- cubic GeCl2F2 [P-43m, cubic]: r2SCAN+D4 density 2.28 g cm⁻³, energy above the convex hull of competing phases 47 meV per atom